First-principles data

crystal; symmetry; system; measured; functional; result
ThPd2Si2 (thorium palladium silicide); I4/mmm; (001) plane strained biaxially by +2.4%; -; AM05; cell volume per atom 17.8 Å3/atom
trigonal Te; P3221; +1.6% uniaxial strain along [11-20]; unstrained Te (P3121): band gap 0.33 eV (0 K); r2SCAN+D3(BJ)-ATM; calculated E_g^dir 0.464 eV